Simulation summary

α-cristobalite SiO2(101) surface with 4.9 single silanol groups per nm², surface Si atom (bonded to 4 O; 2.3 Å below the surface's top heavy atom; one of 4 alike) / HSE06 ΔSCF on r2SCAN+rVV10 geometries (remark: its lab check passed, but had no case like this) / Si 2p3/2 photoelectron peak position on a vacuum-referenced binding-energy scale calibrated with one experimental line: 108.78 eV / silicon 2p3/2 core-electron binding energy shift (ΔCEBE) from the same level in the substrate: 0.09 eV
a-InGaZnO4 (low density, 4.75 g/cc), O atom (bonded to 1 In, 1 Ga and 1 Zn; 3.83 Å from the defect) at interstitial H (charge +1; as a hydroxyl; nearest metals Ga at 2.4 Å, Zn at 2.6 Å, Ga at 3.2 Å, In at 3.2 Å and Ga at 3.4 Å) / LAK on r2SCAN geometries (remark: such values missed their lab check; a learned potential made the glass; includes a lasting rearrangement of the glass) / ¹⁷O quadrupole coupling C_Q (eQV_zz/h): 4.68 MHz